DFT results

Compound & Space group & Case & Functional & Remark & Result \\
\hline
ordered AlP0.4As0.6 & C2 & substitutional selenium impurity at the arsenic site (site 1 of 2), 5.56% Se & HSE06 & doubtful: differences from other cells or methods may come from unequal k-meshes, smearings or other settings & theoretical widest band gap in the vicinity of the Fermi level 2.063 eV \\
ordered Sc0.625Al0.375N & P4mm & substitutional silicon impurity at the aluminum site (site 2 of 2), 16.7% Si & optB88-vdW & - & theoretical widest band gap in the vicinity of the Fermi level 0.523 eV; theoretical HOMO-LUMO energy gap ΔEHL 0.000 eV \\